DFT results

At the GW (G0W0@r²SCAN) level, MgAs2 (I4122) shows a computed band gap Eg of 1.72 eV.

At the r²SCAN+rVV10 level, TlMg2InCl6 (C2/c) shows a computed band gap Eg of 3.14 eV.